Simulation summary

[PBEsol + spin-orbit coupling + Landauer transport] fcc Ir(111)/F (12.1 atoms/nm²)/fcc Ir(111) interface, order bottom → top, close-packed rows parallel, leads in twin relation (remark: the same calculation in r2SCAN missed its lab check on sharp joins of pure metals; an idealized interface): RA = 1.12 fΩ m², mean electron reflection probability = 66.9 %, G/A (Landauer) = 0.5990 ×10¹⁵ S/m²
[r2SCAN + Landauer transport] Σ33 (225)[1-10] symmetric tilt grain boundary in CsCl-type IrAl (remark: this method missed its lab check on pure metals' clean boundaries; may not be converged): RA = 10.2 fΩ m², mean electron reflection probability = 76.1 %, G/A (Landauer) = 0.07437 ×10¹⁵ S/m²
[LAK + Landauer transport] CsCl-type NiAl(110) / 12.1 C atoms nm⁻² / CsCl-type NiAl(110), bottom-up layer sequence, 0° between close-packed rows (remark: the same calculation in r2SCAN missed its lab check on sharp joins of pure metals; an idealized interface): RA = 1.44 fΩ m², mean electron reflection probability = 59.7 %, G/A (Landauer) = 0.4132 ×10¹⁵ S/m²
[PBEsol + Landauer transport] Σ13 (111) twist grain boundary in fcc Rh (remark: the same calculation in r2SCAN missed its lab check): RA = 0.298 fΩ m², mean electron reflection probability = 39.5 %, G/A (Landauer) = 1.328 ×10¹⁵ S/m²
[r2SCAN + Landauer transport] Σ73 (11 5 0)[001] symmetric tilt grain boundary in bcc Mo (remark: this method missed its lab check): RA = 0.893 fΩ m², mean electron reflection probability = 52.0 %, G/A (Landauer) = 0.5828 ×10¹⁵ S/m²
[PBEsol + spin-orbit coupling + Landauer transport] bcc W(110)/C/bcc W(110) junction with 7 C atoms per nm², bottom-up layer sequence, 0° between close-packed rows (remark: the same calculation in r2SCAN missed its lab check on sharp joins of pure metals; an idealized interface): RA = 1.31 fΩ m², mean electron reflection probability = 49.4 %, G/A (Landauer) = 0.3781 ×10¹⁵ S/m²
[PBEsol + Landauer transport] the Σ77 (645)[11-2] symmetric tilt grain boundary in fcc Cu (remark: the same calculation in r2SCAN missed its lab check): RA = 0.196 fΩ m², mean electron reflection probability = 17.9 %, G/A (Landauer) = 0.9173 ×10¹⁵ S/m²
[r2SCAN + Landauer transport] the (321) twin boundary in C11b MoSi2 (remark: this method missed its lab check on pure metals' clean boundaries; sensitive to the cell, as the crystal has few channels): RA = 35.5 fΩ m², mean electron reflection probability = 80.4 %, G/A (Landauer) = 0.02267 ×10¹⁵ S/m²
[r2SCAN + Landauer transport] the Σ37 (750)[001] symmetric tilt grain boundary in bcc Ta (remark: this method missed its lab check): RA = 0.541 fΩ m², mean electron reflection probability = 48.3 %, G/A (Landauer) = 0.8931 ×10¹⁵ S/m²
[PBEsol + Landauer transport] bcc Mo(110) / CrB-type HfAl(001) junction, lowest layer listed first, 12 and 5 surface cells matched, strain within 2.6%, close-packed rows parallel (remark: the same calculation in r2SCAN missed its lab check on sharp joins of pure metals; an idealized interface): RA = 2.82 fΩ m², mean electron reflection probability for incidence from the lower Mo = 80.9 %, mean R for electrons entering the interface from the upper HfAl = 45.6 %, G/A (Landauer) = 0.2243 ×10¹⁵ S/m²
[r2SCAN + Landauer transport] the asymmetric 76° grain boundary (-1 -5 2)/(-1 1 0) in C49 ZrSi2 (remark: this method missed its lab check on pure metals' clean boundaries): RA = 4.57 fΩ m², mean probability of electron backscattering into the (-1 -5 2) grain for incidence from that grain = 60.9 %, mean probability of electron backscattering into the (-1 1 0) grain for incidence from that grain = 58.5 %, G/A (Landauer) = 0.1307 ×10¹⁵ S/m²
[PBEsol + Landauer transport] Σ57 (445)[1-10] symmetric tilt grain boundary in CsCl-type RhAl (remark: the same calculation in r2SCAN missed its lab check on pure metals' clean boundaries; a lower structure may exist): RA = 2.79 fΩ m², mean electron reflection probability = 54.5 %, G/A (Landauer) = 0.1954 ×10¹⁵ S/m²
[PBEsol + Landauer transport] the asymmetric 43.2° grain boundary (5 -8 4)/(-10 -2 1) (Σ35) in L12 Al3Sc (remark: the same calculation in r2SCAN missed its lab check on pure metals' clean boundaries; a form of nearly equal energy has another resistance): RA = 1.84 fΩ m², mean probability of electron backscattering into the (5 -8 4) grain for incidence from that grain = 50.4 %, mean probability of electron backscattering into the (-10 -2 1) grain for incidence from that grain = 52.3 %, G/A (Landauer) = 0.2794 ×10¹⁵ S/m²
[LAK + Landauer transport] the (31-42) twin boundary in hcp Ru (remark: the same calculation in r2SCAN missed its lab check): RA = 0.847 fΩ m², mean electron reflection probability = 56.7 %, G/A (Landauer) = 0.6700 ×10¹⁵ S/m²
[LAK + Landauer transport] (011) twinning boundary of C54 TiSi₂, cell axes named in order of increasing length, a, b, c (remark: the same calculation in r2SCAN missed its lab check on pure metals' clean boundaries): RA = 0.810 fΩ m², mean electron reflection probability = 33.3 %, G/A (Landauer) = 0.4108 ×10¹⁵ S/m²
[PBEsol + spin-orbit coupling + Landauer transport] (11-21) symmetric tilt grain boundary about the [1-100] axis in hcp Hf (remark: the same calculation in r2SCAN missed its lab check): RA = 1.53 fΩ m², mean electron reflection probability = 44.0 %, G/A (Landauer) = 0.2872 ×10¹⁵ S/m²
[r2SCAN + Landauer transport] Co substituting for Si at the asymmetric 61.9° grain boundary (1 -5 5)/(-7 -1 1) (Σ17) in fluorite CoSi2, lowest-energy candidate structure, antisites per unit area: 3.96 nm⁻² (remark: this method missed its lab check on pure metals' clean boundaries; may depend on the cell's size; without spin, though a magnetic state lies lower; may not be converged): RA = 3.30 fΩ m², mean probability of electron backscattering into the (1 -5 5) grain for incidence from that grain = 72.6 %, mean probability of electron backscattering into the (-7 -1 1) grain for incidence from that grain = 72.3 %, G/A (Landauer) = 0.2196 ×10¹⁵ S/m²
[PBEsol + Landauer transport] the asymmetric 59° grain boundary (-3 1 7)/(0 0 -1) in MnP-type NiSi (remark: the same calculation in r2SCAN missed its lab check on pure metals' clean boundaries; a lower structure may exist; may not be converged): RA = 2.78 fΩ m², mean probability of electron backscattering into the (-3 1 7) grain for incidence from that grain = 62.3 %, mean probability of electron backscattering into the (0 0 -1) grain for incidence from that grain = 57.8 %, G/A (Landauer) = 0.2158 ×10¹⁵ S/m²